[RPBE//r²SCAN+rVV10] a-SiO2 with a free-OH surface coverage of 1.4 groups/nm², etch step (*O)3SiF + HF(g) + H2O(g) → (*O)2SiF2 + *OH + H2O(g) (HF breaking the Si-O back bond, with H2O as the proton's relay), Si site, starting coordination 1 F (1.58 Å) + 3 O (1.62, 1.64, 1.66 Å), rupture of the 1.66 Å bond, lateral cell area 1.45 nm² (remark: not checked against measurements; a lower adsorbed state, with the proton already passed, may exist; one patch of a glass that a learned potential made; one site of one small amorphous model; the surface is metastable, as it has a lower form): co-adsorption energy of both molecules before reaction (negative if bound) = -0.17 eV
[HSE06-D3(BJ)//r²SCAN+rVV10] Si0.5Ge0.5(100)-(2×1), with one H on each dimer atom, etch step (*GeH)(*Si)2SiF + HF(g) + H2O(g) → (*Si)2SiF2 + *GeH2 + H2O(g) (HF breaking the Si-Ge dimer bond, with H2O as the proton's relay), at the Si that starts bonded to F at 1.62, Si at 2.35, Si at 2.36 and Ge at 2.46 Å, whose 2.46 Å bond breaks, 1.22 nm² cell (remark: not checked against measurements; one random arrangement of the alloy): co-adsorption energy of both molecules before reaction (negative if bound) = -0.77 eV, reaction energy (from the separated reactants to the separated products) = -1.33 eV, reaction energy (from the separated reactants to the adsorbed products, before desorption) = -1.53 eV, desorption energy of the gaseous product = 0.19 eV
[HSE06-D3(BJ)//r²SCAN+rVV10] Si(100)-(2×1) slab fully H-capped at the dimers, one H per dimer atom, etch step (*Si)2(*SiH)SiF + HF(g) + H2O(g) → (*Si)(*SiH)SiF2 + *SiH + H2O(g) (HF breaking the Si-Si back bond, with H2O as the proton's relay), 1.18 nm² surface cell (remark: not checked against measurements): co-adsorption energy of both molecules before reaction (negative if bound) = -0.81 eV, reaction energy (from the separated reactants to the separated products) = -0.64 eV, reaction energy (from the separated reactants to the adsorbed products, before desorption) = -0.95 eV, desorption energy of the gaseous product = 0.31 eV
[r²SCAN+rVV10] hydroxylated α-Al2O3(0001), with 15.3 bridging OH per nm², etch step *Al + *OH + HF(g) + NH3(g) → *Al-F + H2O(g) + NH3(g) (HF turning OH into H2O, with NH3 as the proton's relay), 1.37 nm² cell (remark: not checked against measurements): co-adsorption energy of both molecules before reaction (negative if bound) = -1.34 eV, reaction energy (from the separated reactants to the separated products, at the best site found) = -0.74 eV